DFT results

When the (100) surface of Zr3Cr2N5 in C2/m (13.1 Å film) is calculated with r2SCAN meta-GGA, the net magnetic moment μ is 0.59 μ_B/atom.

When a neutral vacancy on the Cu sublattice in tetragonal ScCu2O4 in I41/a, No. 88 (cell size N_atoms = 28) is calculated with r2SCAN meta-GGA, the near-Fermi-level density of states (DOS, window half-width ≈ 0.4 eV) is 0.207 states/eV per atom, the spin polarization near the Fermi level is 29.63 %, the cell spin magnetic moment is 0.901 μ_B and the largest local magnetic moment (spin contribution) is 0.335 μ_B.

When a (010)-oriented monoclinic Ba2SrAl2As4 surface in C2/m, No. 12 (thickness t = 6.2 Å) is calculated with r2SCAN meta-GGA, the surface energy γ is 0.90 J/m2.

We ran r2SCAN meta-GGA on a Ta-for-Ga substitution in InGaO3 II (on 1 of 6 sublattice sites) (remark: doubtful: the k-mesh, or the interpolation on it, may be too coarse) and found that its average distance from the impurity site to the 5 nearest atoms is 1.950 angstrom.

We ran AM05 on orthorhombic CsY2Br7 in Cmmm, No. 65 and found that its formation energy is -1.91 eV per atom.

We ran HSE06 hybrid DFT on a (100)-oriented tetragonal HfPd4In3 surface in I4/mmm, No. 139 (thickness t = 11.6 Å) and found that its near-Fermi-level density of states (DOS, window half-width ≈ 0.2 eV) is 0.350 states/eV per atom.

When an In-for-Mg substitution in orthorhombic CaMg2Pt in Pnma, No. 62 (on 1 of 16 sublattice sites) is calculated with r2SCAN meta-GGA, the unit cell dimension a is 7.927 angstrom, the b is 7.931 angstrom, the unit cell dimension c is 5.667 angstrom, the average distance from the impurity site to the 12 nearest atoms is 3.162 angstrom and the ΔV_atom/V_atom is 0.038 %.

We ran rVV10 on a sheet of monoclinic Hf4Se5Te3 in Pm, No. 6 (2 monolayers) and found that its near-Fermi-level density of states (DOS, window half-width ≈ 0.2 eV) is 0.124 states/eV per atom.